Simulation summary

Compound  Case  Method  Remark  MTCS at 100 eV [Å²]  MTCS at 300 eV [Å²]  MTCS at 1000 eV [Å²]  MTCS at 3000 eV [Å²]
two-atom system of uncharged Ne and Ca in free space  lowest electronic state found, classical scattering by the repulsive part of the potential, by centre-of-mass energy  scalar-relativistic MP2  not checked against measurements  2.63  1.39  0.653  0.265